Relaxed structures from a DFT study of Cl substituting for Ni at the coincidence interface of Pnma NiSi(010) with two sheets of graphene

They can include metastable forms and reference structures, such as a clean host or a free molecule. Learned potentials proposed many of the starting structures, and made any amorphous part.

A periodic cell (1 Cl, 47 Ni and 48 Si atoms), relaxed in r2SCAN+rVV10:
96
Lattice="10.1996 0 0 0 10.0119 0 0 0 11.1134" pbc="T T T"
Si 0.97 4.248 0.469
Si 6.01 4.211 0.532
Si 0.971 7.46 0.469
Si 6.01 7.498 0.532
Si 0.968 0.849 0.583
Si 6.034 0.849 0.553
Ni 2.547 2.527 1.105
Ni 7.619 2.639 1.099
Ni 2.563 5.854 1.113
Ni 7.641 5.854 1.125
Ni 7.619 9.072 1.099
Ni 2.547 9.184 1.105
Si 8.801 0.849 1.53
Ni 0.035 2.661 1.715
Ni 0.035 9.045 1.716
Ni 5.078 2.511 1.795
Ni 0.004 5.854 1.805
Ni 5.077 5.854 1.814
Ni 5.079 9.199 1.795
Si 3.454 0.849 2.397
Si 3.497 4.181 2.389
Si 8.607 4.204 2.411
Si 3.497 7.529 2.388
Si 8.605 7.504 2.411
Si 6.762 2.491 3.289
Si 1.712 2.566 3.299
Si 1.675 5.854 3.308
Si 6.763 5.853 3.31
Si 1.713 9.143 3.299
Si 6.764 9.217 3.289
Ni 5.142 0.848 3.897
Ni 0.091 4.161 3.906
Ni 5.187 4.173 3.889
Ni 0.092 7.547 3.905
Ni 5.187 7.536 3.889
Cl 9.601 0.846 4.121
Ni 2.618 0.849 4.587
Ni 2.657 4.23 4.589
Ni 7.695 4.178 4.578
Ni 2.659 7.479 4.588
Ni 7.694 7.526 4.578
Ni 7.519 0.849 4.688
Si 9.32 5.853 5.147
Si 4.231 2.528 5.164
Si 4.266 5.854 5.152
Si 4.232 9.181 5.165
Si 9.27 2.744 5.326
Si 9.267 8.961 5.325
Si 0.987 4.214 6.101
Si 6.024 4.178 6.095
Si 0.988 7.495 6.098
Si 6.024 7.531 6.095
Si 5.952 0.848 6.172
Si 1.168 0.849 6.353
Ni 7.597 2.518 6.743
Ni 2.581 2.582 6.685
Ni 2.574 5.855 6.662
Ni 7.634 5.854 6.657
Ni 2.58 9.127 6.684
Ni 7.597 9.191 6.742
Ni 10.189 5.855 7.34
Ni 0.008 2.526 7.363
Ni 5.086 2.534 7.394
Ni 5.101 5.855 7.353
Ni 0.008 9.18 7.362
Ni 5.086 9.175 7.395
Si 3.497 0.849 7.946
Si 8.588 0.848 7.974
Si 3.517 4.211 7.955
Si 8.57 4.209 7.957
Si 3.518 7.499 7.955
Si 8.569 7.5 7.957
Si 1.691 5.855 8.838
Si 1.69 2.523 8.885
Si 6.773 2.514 8.925
Si 6.767 5.854 8.857
Si 1.689 9.186 8.884
Si 6.773 9.193 8.925
Ni 0.09 4.222 9.4
Ni 0.091 7.489 9.4
Ni 0.085 0.849 9.456
Ni 5.184 0.849 9.466
Ni 5.183 4.193 9.46
Ni 5.183 7.515 9.46
Ni 2.618 0.847 10.145
Ni 2.651 4.202 10.12
Ni 7.715 4.216 10.139
Ni 2.651 7.508 10.119
Ni 7.715 7.492 10.139
Ni 7.776 0.848 10.232
Si 4.224 2.518 10.712
Si 9.342 2.593 10.664
Si 4.233 5.854 10.719
Si 9.321 5.854 10.711
Si 9.341 9.115 10.664
Si 4.225 9.19 10.712

A periodic cell (1 Cl, 47 Ni and 48 Si atoms), relaxed in r2SCAN+rVV10:
96
Lattice="10.1996 0 0 0 10.0119 0 0 0 11.1134" pbc="T T T"
Si 9.403 2.46 0.029
Si 9.403 9.058 0.028
Si 4.29 2.421 0.061
Si 4.298 5.76 0.068
Si 9.383 5.759 0.059
Si 4.291 9.098 0.062
Si 1.021 7.386 0.95
Si 0.994 0.754 1.033
Si 6.12 0.754 0.996
Si 1.021 4.132 0.951
Si 6.087 4.1 0.999
Si 6.087 7.42 0.999
Ni 7.699 2.49 1.536
Ni 7.7 9.03 1.535
Ni 2.606 2.424 1.561
Ni 2.621 5.76 1.572
Ni 7.702 5.76 1.575
Ni 2.606 9.097 1.561
Ni 0.07 2.506 2.19
Ni 0.071 9.011 2.19
Ni 5.149 2.402 2.254
Ni 0.067 5.76 2.261
Ni 5.141 5.76 2.264
Ni 5.15 9.117 2.254
Si 8.725 0.754 2.511
Si 3.563 4.083 2.837
Si 8.671 4.103 2.841
Si 3.563 7.438 2.837
Si 8.671 7.417 2.841
Si 3.513 0.755 2.866
Si 6.845 2.407 3.731
Si 1.777 2.471 3.742
Si 1.779 9.049 3.743
Si 6.846 9.111 3.731
Si 1.739 5.76 3.764
Si 6.823 5.759 3.751
Ni 5.224 0.753 4.348
Ni 0.155 4.068 4.349
Ni 5.25 4.075 4.343
Ni 5.25 7.445 4.343
Ni 0.156 7.452 4.349
Cl 9.855 0.753 4.843
Ni 2.724 4.131 5.04
Ni 7.754 4.095 5.022
Ni 2.725 7.387 5.04
Ni 7.753 7.421 5.021
Ni 2.689 0.755 5.054
Ni 7.669 0.752 5.05
Si 4.301 2.423 5.618
Si 4.33 5.759 5.606
Si 9.387 5.759 5.601
Si 4.301 9.097 5.619
Si 9.34 2.721 5.819
Si 9.338 8.797 5.817
Si 6.084 4.086 6.549
Si 6.084 7.434 6.549
Si 6.064 0.753 6.58
Si 1.063 4.124 6.56
Si 1.063 7.396 6.558
Si 1.249 0.753 6.911
Ni 2.646 2.492 7.142
Ni 2.642 5.76 7.127
Ni 7.701 5.759 7.119
Ni 2.646 9.028 7.142
Ni 7.66 2.43 7.188
Ni 7.66 9.089 7.188
Ni 5.157 2.426 7.838
Ni 0.057 5.76 7.805
Ni 5.167 5.76 7.812
Ni 5.157 9.094 7.839
Ni 0.069 2.46 7.856
Ni 0.068 9.056 7.855
Si 3.567 0.754 8.406
Si 8.657 0.753 8.414
Si 3.584 4.113 8.422
Si 8.632 4.119 8.433
Si 3.584 7.408 8.421
Si 8.631 7.4 8.434
Si 1.753 5.759 9.312
Si 6.83 5.759 9.328
Si 1.759 2.436 9.359
Si 6.833 2.422 9.372
Si 1.758 9.084 9.359
Si 6.833 9.096 9.372
Ni 0.148 0.754 9.912
Ni 5.244 0.754 9.92
Ni 0.15 4.119 9.882
Ni 5.247 4.096 9.922
Ni 0.151 7.401 9.882
Ni 5.247 7.423 9.922
Ni 2.682 0.753 10.61
Ni 7.814 0.753 10.628
Ni 2.712 4.107 10.594
Ni 7.78 4.111 10.602
Ni 2.712 7.412 10.593
Ni 7.78 7.407 10.602

A periodic cell (1 Cl, 47 Ni and 48 Si atoms), relaxed in r2SCAN+rVV10:
96
Lattice="10.1996 0 0 0 10.0119 0 0 0 11.1134" pbc="T T T"
Si 1.067 0.825 0.548
Si 6.086 0.824 0.599
Si 1.048 4.232 0.585
Si 6.099 4.178 0.635
Si 1.048 7.428 0.585
Si 6.099 7.483 0.635
Ni 2.638 2.498 1.23
Ni 7.689 2.568 1.2
Ni 2.635 5.831 1.22
Ni 7.722 5.831 1.241
Ni 7.689 9.092 1.2
Ni 2.638 9.165 1.23
Ni 0.167 2.654 1.813
Ni 0.167 9.005 1.811
Ni 5.157 2.483 1.912
Ni 0.061 5.829 1.912
Ni 5.176 5.83 1.923
Ni 5.157 9.177 1.912
Si 3.529 0.825 2.515
Si 8.058 0.824 2.468
Si 3.595 4.188 2.495
Si 8.682 4.163 2.522
Si 3.594 7.475 2.495
Si 8.683 7.497 2.522
Cl 10.108 0.823 2.972
Si 1.694 5.831 3.42
Si 6.864 5.829 3.428
Si 1.871 2.623 3.474
Si 6.798 2.576 3.496
Si 1.87 9.039 3.475
Si 6.796 9.084 3.497
Ni 5.207 0.824 4.037
Ni 0.161 4.085 4.043
Ni 5.254 4.186 4.022
Ni 5.254 7.475 4.022
Ni 0.161 7.576 4.044
Ni 2.722 0.824 4.68
Ni 7.674 0.824 4.744
Ni 7.819 4.193 4.72
Ni 2.726 4.28 4.733
Ni 2.726 7.381 4.734
Ni 7.819 7.465 4.719
Si 9.387 2.411 5.316
Si 4.282 2.523 5.285
Si 4.355 5.83 5.332
Si 9.437 5.829 5.266
Si 4.283 9.136 5.286
Si 9.387 9.249 5.316
Si 0.987 0.824 6.106
Si 1.011 4.165 6.229
Si 6.129 4.165 6.223
Si 1.011 7.496 6.23
Si 6.13 7.496 6.223
Si 6.056 0.824 6.258
Ni 2.608 2.502 6.781
Ni 7.7 2.494 6.804
Ni 2.622 5.831 6.805
Ni 7.734 5.83 6.788
Ni 2.608 9.158 6.781
Ni 7.7 9.167 6.804
Ni 0.07 2.479 7.487
Ni 5.159 2.511 7.486
Ni 0.067 5.829 7.486
Ni 5.175 5.83 7.492
Ni 5.16 9.149 7.486
Ni 0.069 9.18 7.487
Si 3.569 0.824 8.023
Si 3.569 4.162 8.049
Si 8.677 4.154 8.041
Si 3.57 7.499 8.049
Si 8.677 7.506 8.041
Si 8.653 0.825 8.063
Si 1.755 2.492 8.974
Si 6.844 2.495 8.996
Si 1.754 5.829 8.969
Si 6.867 5.83 8.972
Si 1.754 9.169 8.974
Si 6.845 9.164 8.995
Ni 0.152 0.826 9.541
Ni 5.247 0.824 9.547
Ni 0.154 4.164 9.552
Ni 5.254 4.171 9.557
Ni 0.154 7.497 9.551
Ni 5.254 7.489 9.557
Ni 2.737 0.824 10.215
Ni 2.722 4.167 10.231
Ni 7.795 4.173 10.241
Ni 2.722 7.493 10.23
Ni 7.795 7.486 10.241
Ni 7.806 0.824 10.261
Si 4.305 2.503 10.818
Si 9.397 2.502 10.814
Si 4.311 5.83 10.826
Si 9.388 5.83 10.815
Si 4.305 9.157 10.818
Si 9.397 9.158 10.813

A periodic cell (48 Ni and 48 Si atoms), relaxed in r2SCAN+rVV10:
96
Lattice="10.1996 0 0 0 10.0119 0 0 0 11.1134" pbc="T T T"
Si 1.016 0.824 0.645
Si 6.116 0.824 0.646
Si 1.016 4.162 0.646
Si 6.116 4.162 0.646
Si 1.016 7.499 0.646
Si 6.116 7.499 0.646
Ni 2.614 2.493 1.228
Ni 7.714 2.493 1.228
Ni 2.614 5.83 1.229
Ni 7.714 5.83 1.228
Ni 2.614 9.168 1.228
Ni 7.714 9.168 1.228
Ni 0.064 2.492 1.912
Ni 5.164 2.493 1.913
Ni 0.065 5.83 1.913
Ni 5.164 5.83 1.913
Ni 0.064 9.167 1.912
Ni 5.164 9.167 1.913
Si 3.566 0.825 2.495
Si 8.667 0.825 2.495
Si 3.566 4.162 2.495
Si 8.666 4.162 2.495
Si 3.566 7.499 2.495
Si 8.666 7.499 2.495
Si 1.744 2.493 3.424
Si 6.844 2.492 3.424
Si 1.745 5.83 3.425
Si 6.844 5.83 3.424
Si 1.744 9.167 3.424
Si 6.844 9.168 3.424
Ni 0.146 0.825 4.007
Ni 5.246 0.825 4.007
Ni 0.146 4.162 4.006
Ni 5.246 4.162 4.006
Ni 0.146 7.5 4.006
Ni 5.246 7.499 4.006
Ni 2.696 0.824 4.691
Ni 7.796 0.824 4.691
Ni 2.697 4.161 4.691
Ni 7.796 4.161 4.691
Ni 2.697 7.499 4.691
Ni 7.796 7.499 4.691
Si 4.295 2.493 5.274
Si 9.394 2.493 5.274
Si 4.295 5.83 5.274
Si 9.394 5.83 5.274
Si 4.295 9.168 5.274
Si 9.394 9.168 5.274
Si 1.016 0.824 6.203
Si 6.116 0.824 6.202
Si 1.016 4.162 6.202
Si 6.116 4.162 6.202
Si 1.016 7.499 6.203
Si 6.116 7.499 6.202
Ni 2.614 2.493 6.785
Ni 7.714 2.493 6.785
Ni 2.614 5.83 6.785
Ni 7.714 5.83 6.785
Ni 2.614 9.168 6.785
Ni 7.714 9.168 6.785
Ni 0.065 2.493 7.47
Ni 5.164 2.493 7.47
Ni 0.065 5.83 7.47
Ni 5.164 5.83 7.47
Ni 0.065 9.167 7.47
Ni 5.164 9.167 7.47
Si 3.566 0.825 8.052
Si 8.666 0.825 8.052
Si 3.566 4.162 8.052
Si 8.666 4.162 8.052
Si 3.566 7.499 8.052
Si 8.666 7.499 8.052
Si 1.745 2.493 8.981
Si 6.844 2.493 8.981
Si 1.745 5.83 8.981
Si 6.845 5.83 8.981
Si 1.745 9.167 8.981
Si 6.844 9.167 8.981
Ni 0.146 0.825 9.563
Ni 5.246 0.825 9.563
Ni 0.146 4.162 9.563
Ni 5.246 4.162 9.563
Ni 0.146 7.499 9.563
Ni 5.246 7.499 9.563
Ni 2.697 0.824 10.248
Ni 7.796 0.824 10.248
Ni 2.697 4.161 10.248
Ni 7.796 4.162 10.248
Ni 2.697 7.499 10.248
Ni 7.796 7.498 10.248
Si 4.295 2.493 10.83
Si 9.394 2.493 10.83
Si 4.295 5.83 10.83
Si 9.395 5.83 10.83
Si 4.295 9.168 10.83
Si 9.394 9.168 10.83

A periodic cell (84 C, 1 Cl, 64 Ni and 65 Si atoms), relaxed in r2SCAN+rVV10 with the first 58 atoms held:
214
Lattice="5.0979 5.5565 0 -10.1958 11.1131 0 0.3987 -1.5391 21.9629" pbc="T T T"
C 0.135 -0.316 16.065
C -0.919 0.656 16.063
C 1.834 1.535 16.065
C -0.594 2.065 16.065
C 0.781 2.507 16.068
C -3.021 2.595 16.069
C -1.647 3.036 16.068
C 3.533 3.387 16.069
C 1.106 3.917 16.067
C -1.322 4.446 16.077
C 2.48 4.359 16.07
C 0.053 4.889 16.073
C -3.749 4.976 16.093
C -2.375 5.417 16.093
C 2.805 5.77 16.07
C -4.802 5.947 16.101
C 0.378 6.3 16.075
C 1.752 6.742 16.068
C -2.049 6.828 16.102
C -0.675 7.27 16.094
C -4.477 7.357 16.11
C -3.103 7.799 16.105
C -6.905 7.886 16.104
C -5.531 8.328 16.111
C -0.35 8.68 16.095
C -7.959 8.858 16.09
C 1.024 9.122 16.084
C -2.778 9.209 16.11
C -5.206 9.739 16.106
C -1.403 9.651 16.106
C -3.831 10.181 16.111
C -7.634 10.268 16.077
C -6.26 10.71 16.086
C -1.078 11.061 16.106
C -8.687 11.239 16.065
C -3.506 11.59 16.111
C -2.132 12.033 16.112
C -5.935 12.12 16.08
C -4.56 12.562 16.097
C -6.988 13.09 16.068
C -4.235 13.972 16.084
C -5.289 14.943 16.072
Si -0.189 -0.457 19.531
Si -2.741 3.088 19.543
Si 2.358 3.109 19.535
Si -5.304 5.098 19.546
Si -0.199 5.089 19.543
Si -2.754 8.647 19.548
Si -7.851 8.66 19.534
Si -5.306 10.656 19.54
Ni 0.627 1.664 19.604
Ni -1.927 6.532 19.612
Ni 3.173 6.527 19.611
Ni -4.482 7.213 19.619
Ni 0.625 7.204 19.621
Ni -7.029 12.102 19.615
Ni -1.935 12.096 19.614
Ni -4.481 12.772 19.607
Si -0.61 1.017 0.838
Si -3.168 4.689 0.826
Si 1.93 4.711 0.84
Si -5.722 6.564 0.821
Si -0.616 6.56 0.832
Ni -2.304 8.061 0.85
Ni -4.852 8.756 0.847
Si -8.266 10.273 0.835
Si -3.169 10.252 0.82
Si -5.723 12.136 0.823
Ni -2.299 2.507 0.866
Ni 0.251 3.205 0.873
Ni -7.4 8.075 0.864
Ni 0.248 8.749 0.852
Ni -7.401 13.635 0.868
Ni -4.848 14.325 0.859
Si 1.201 1.935 2.522
Si -1.351 3.789 2.511
Ni -4.766 5.283 2.486
Ni 0.332 5.292 2.513
Ni -2.221 5.967 2.488
Ni 2.89 5.981 2.509
Si -3.911 7.461 2.479
Si 1.195 7.475 2.501
Si -1.357 9.341 2.488
Si -6.442 9.37 2.485
Ni -9.853 10.865 2.505
Ni -4.757 10.861 2.481
Ni -7.304 11.548 2.507
Ni -2.216 11.526 2.488
Si -3.9 13.038 2.49
Si -6.442 14.915 2.505
Si -5.717 6.55 4.142
Si -0.647 6.58 4.139
Ni -7.387 8.08 4.108
Ni -2.332 8.055 4.13
Ni -4.852 8.741 4.134
Ni 0.233 8.757 4.136
Si -3.182 10.24 4.135
Ni -4.834 14.333 4.138
Si -0.603 1.016 4.174
Ni -2.303 2.517 4.156
Ni 0.24 3.195 4.183
Si -3.168 4.697 4.158
Si 1.931 4.697 4.154
Si -8.254 10.286 4.171
Si -5.689 12.143 4.153
Ni -7.388 13.645 4.163
Ni 0.296 5.304 5.749
Si 3.795 3.788 5.837
Ni -4.776 5.258 5.795
Ni -2.243 5.95 5.832
Ni 2.865 6.016 5.785
Si -3.926 7.459 5.825
Si 1.197 7.517 5.82
Si -1.377 9.297 5.812
Si -6.393 9.367 5.766
Ni -9.849 10.88 5.84
Ni -4.745 10.88 5.838
Ni -2.228 11.499 5.75
Ni -7.268 11.592 5.793
Si -3.855 13.064 5.801
Si 1.204 1.942 5.89
Si -1.386 3.771 5.87
Si 1.873 4.671 7.313
Si -0.706 1.068 7.444
Ni 2.785 2.559 7.449
Si -5.861 6.471 7.406
Ni -7.372 8.137 7.374
Ni 0.217 8.76 7.441
Si -3.159 10.191 7.437
Si -8.126 10.28 7.408
Ni -4.72 14.405 7.427
Ni 0.171 3.182 7.476
Si -0.59 6.527 7.462
Ni -2.351 8.022 7.466
Ni -4.859 8.677 7.539
Si -5.646 12.231 7.494
Ni -2.365 2.599 7.618
Si -3.262 4.819 7.626
Ni 2.829 5.946 8.926
Ni -5.103 5.182 9.048
Ni -7.2 11.553 8.984
Si -1.384 3.989 9.101
Si 4.699 4.665 9.066
Ni 0.478 5.173 9.084
Ni -2.074 6.164 9.131
Si -6.357 9.521 9.145
Ni -4.561 10.971 9.052
Si -4.027 7.227 9.156
Si 1.066 7.395 9.175
Si -3.571 13.056 9.256
Si -1.098 8.548 9.395
Si 2.388 3.699 9.491
Ni -6.326 7.324 9.493
Ni -5.771 13.571 9.451
Si -2.262 10.819 9.607
Cl 1.04 0.441 10.097
C -1.985 1.635 12.793
C -0.61 2.077 12.828
C 2.141 2.958 12.843
C 3.516 3.4 12.841
C -0.285 3.487 12.801
C 1.088 3.93 12.814
C -2.713 4.016 12.758
C -1.338 4.458 12.768
C 3.841 4.81 12.843
C -3.765 4.988 12.757
C 1.413 5.34 12.79
C 2.788 5.782 12.806
C -1.014 5.868 12.761
C 0.361 6.31 12.767
C -3.441 6.398 12.764
C -2.066 6.839 12.762
C -5.868 6.927 12.785
C -4.493 7.369 12.777
C 0.685 7.72 12.762
C -6.922 7.899 12.798
C -1.743 8.25 12.771
C 2.061 8.163 12.765
C -0.367 8.692 12.766
C -4.17 8.779 12.781
C -2.795 9.22 12.784
C -6.598 9.31 12.804
C -5.222 9.752 12.791
C -0.042 10.103 12.766
C -7.651 10.28 12.837
C -2.471 10.632 12.789
C -1.094 11.074 12.786
C -4.899 11.161 12.799
C -3.525 11.605 12.803
C -7.327 11.69 12.845
C -5.952 12.132 12.817
C -3.199 13.013 12.809
C -5.627 13.543 12.828
C -4.252 13.986 12.828
C 0.117 -0.304 12.882
C 0.441 1.107 12.886
C 1.816 1.549 12.873
C -9.026 9.838 12.857
Si 1.61 0.402 21.143
Si -0.928 2.233 21.141
Ni -4.37 3.759 21.144
Ni 0.731 3.759 21.149
Si -3.485 5.936 21.131
Si 1.619 5.937 21.14
Si -6.043 7.807 21.139
Si -0.936 7.799 21.136
Ni -9.468 9.33 21.149
Ni -4.378 9.326 21.147
Ni -6.924 9.99 21.145
Ni -1.826 9.984 21.145
Si -3.487 11.509 21.138
Si -6.033 13.362 21.142
Ni -1.819 4.418 21.152
Ni 3.287 4.428 21.155

A periodic cell (84 C, 65 Ni and 65 Si atoms), relaxed in r2SCAN+rVV10 with the first 58 atoms held:
214
Lattice="5.0979 5.5565 0 -10.1958 11.1131 0 0.3987 -1.5391 21.9629" pbc="T T T"
C 0.135 -0.316 16.065
C -0.919 0.656 16.063
C 1.834 1.535 16.065
C -0.594 2.065 16.065
C 0.781 2.507 16.068
C -3.021 2.595 16.069
C -1.647 3.036 16.068
C 3.533 3.387 16.069
C 1.106 3.917 16.067
C -1.322 4.446 16.077
C 2.48 4.359 16.07
C 0.053 4.889 16.073
C -3.749 4.976 16.093
C -2.375 5.417 16.093
C 2.805 5.77 16.07
C -4.802 5.947 16.101
C 0.378 6.3 16.075
C 1.752 6.742 16.068
C -2.049 6.828 16.102
C -0.675 7.27 16.094
C -4.477 7.357 16.11
C -3.103 7.799 16.105
C -6.905 7.886 16.104
C -5.531 8.328 16.111
C -0.35 8.68 16.095
C -7.959 8.858 16.09
C 1.024 9.122 16.084
C -2.778 9.209 16.11
C -5.206 9.739 16.106
C -1.403 9.651 16.106
C -3.831 10.181 16.111
C -7.634 10.268 16.077
C -6.26 10.71 16.086
C -1.078 11.061 16.106
C -8.687 11.239 16.065
C -3.506 11.59 16.111
C -2.132 12.033 16.112
C -5.935 12.12 16.08
C -4.56 12.562 16.097
C -6.988 13.09 16.068
C -4.235 13.972 16.084
C -5.289 14.943 16.072
Si -0.189 -0.457 19.531
Si -2.741 3.088 19.543
Si 2.358 3.109 19.535
Si -5.304 5.098 19.546
Si -0.199 5.089 19.543
Si -2.754 8.647 19.548
Si -7.851 8.66 19.534
Si -5.306 10.656 19.54
Ni 0.627 1.664 19.604
Ni -1.927 6.532 19.612
Ni 3.173 6.527 19.611
Ni -4.482 7.213 19.619
Ni 0.625 7.204 19.621
Ni -7.029 12.102 19.615
Ni -1.935 12.096 19.614
Ni -4.481 12.772 19.607
Si -0.615 1.012 0.85
Si -3.17 4.693 0.842
Si 1.927 4.712 0.85
Si -5.723 6.562 0.837
Si -0.621 6.555 0.846
Si -8.271 10.274 0.848
Si -3.175 10.256 0.837
Si -5.724 12.132 0.837
Ni -2.302 2.507 0.877
Ni 0.248 3.204 0.884
Ni -7.403 8.075 0.879
Ni -2.305 8.061 0.867
Ni 0.247 8.748 0.869
Ni -4.855 8.755 0.867
Ni -7.403 13.635 0.879
Ni -4.851 14.322 0.871
Si 1.196 1.935 2.536
Si -1.356 3.784 2.529
Ni -4.768 5.284 2.51
Ni 0.329 5.29 2.529
Ni -2.223 5.962 2.516
Ni 2.885 5.978 2.526
Si -3.912 7.464 2.503
Si 1.194 7.473 2.52
Si -1.356 9.338 2.509
Si -6.45 9.372 2.506
Ni -9.858 10.863 2.523
Ni -4.765 10.863 2.508
Ni -7.309 11.549 2.522
Ni -2.22 11.527 2.506
Si -3.906 13.042 2.514
Si -6.445 14.912 2.523
Ni -7.395 8.089 4.133
Si -3.187 10.236 4.149
Si -0.613 1.008 4.196
Ni -2.305 2.513 4.189
Ni 0.234 3.196 4.196
Si -3.175 4.693 4.19
Si 1.93 4.699 4.182
Si -5.72 6.56 4.162
Si -0.643 6.56 4.178
Ni -2.327 8.05 4.151
Ni -4.863 8.746 4.163
Ni 0.234 8.745 4.166
Si -8.262 10.296 4.202
Si -5.702 12.146 4.184
Ni -7.397 13.645 4.184
Ni -4.841 14.334 4.167
Ni -4.792 5.272 5.83
Ni 0.302 5.277 5.808
Ni 2.871 5.996 5.828
Si -3.93 7.462 5.848
Si 1.197 7.495 5.845
Si -1.377 9.3 5.827
Si -6.436 9.406 5.804
Ni -4.746 10.886 5.843
Ni -2.235 11.514 5.756
Ni -7.285 11.573 5.844
Si -3.832 13.098 5.842
Si 1.182 1.931 5.886
Si -1.382 3.746 5.919
Si 3.79 3.768 5.878
Ni -2.246 5.941 5.859
Ni -9.865 10.881 5.862
Si 1.901 4.65 7.373
Si -5.91 6.543 7.418
Si -3.144 10.207 7.432
Ni -4.733 14.407 7.444
Ni 2.769 2.475 7.467
Si -0.602 6.531 7.491
Ni -2.356 8.037 7.486
Ni -7.38 8.284 7.478
Ni -4.865 8.717 7.528
Ni 0.209 8.748 7.457
Si -5.592 12.249 7.514
Si -0.736 1.012 7.564
Ni -2.389 2.551 7.646
Ni 0.187 3.149 7.555
Si -3.276 4.797 7.627
Si -8.278 10.508 7.686
Ni 1.022 1.162 8.954
Ni -5.106 5.215 9.023
Si -1.443 3.962 9.131
Ni 0.406 5.168 9.094
Ni 2.806 5.781 9.076
Ni -2.118 6.154 9.129
Ni -4.504 10.962 9.073
Si 4.91 4.792 9.246
Si -4.046 7.267 9.152
Si 1.068 7.356 9.213
Si -6.324 9.548 9.223
Ni -6.962 11.631 9.174
Si -3.599 13.076 9.251
Si -1.086 8.552 9.412
Si 2.108 3.431 9.464
Ni -6.334 7.342 9.534
Ni -5.762 13.707 9.523
Si -2.241 10.826 9.618
C 0.16 -0.311 12.718
C 0.484 1.099 12.712
C 1.858 1.541 12.72
C -1.944 1.628 12.712
C -0.569 2.071 12.711
C 2.182 2.951 12.73
C 3.557 3.394 12.728
C -0.245 3.48 12.725
C 1.129 3.923 12.732
C -2.672 4.009 12.733
C -1.297 4.452 12.733
C 3.882 4.803 12.722
C -3.724 4.981 12.75
C 1.454 5.333 12.73
C 2.829 5.775 12.717
C -0.973 5.861 12.743
C 0.402 6.303 12.739
C 0.726 7.713 12.743
C 2.101 8.156 12.728
C -6.555 9.302 12.75
C -8.983 9.831 12.729
C -7.608 10.273 12.73
C -7.285 11.683 12.719
C -5.909 12.125 12.727
C -5.585 13.535 12.722
C -4.209 13.978 12.739
C -3.4 6.39 12.761
C -2.025 6.832 12.757
C -5.826 6.92 12.773
C -4.452 7.362 12.771
C -6.88 7.892 12.762
C -1.701 8.242 12.77
C -0.326 8.685 12.763
C -4.128 8.772 12.77
C -2.754 9.213 12.78
C -5.18 9.744 12.757
C -0.001 10.095 12.764
C -2.429 10.624 12.781
C -1.053 11.067 12.782
C -4.856 11.154 12.751
C -3.483 11.597 12.773
C -3.158 13.006 12.761
Si 1.61 0.404 21.149
Si -0.929 2.231 21.148
Si -3.485 5.942 21.142
Si 1.617 5.941 21.148
Si -6.042 7.803 21.147
Si -0.936 7.795 21.145
Si -3.488 11.512 21.145
Si -6.033 13.359 21.15
Ni -4.372 3.761 21.152
Ni 0.728 3.761 21.155
Ni -1.822 4.418 21.158
Ni 3.284 4.427 21.159
Ni -9.47 9.331 21.154
Ni -4.379 9.327 21.151
Ni -6.925 9.987 21.153
Ni -1.828 9.981 21.155
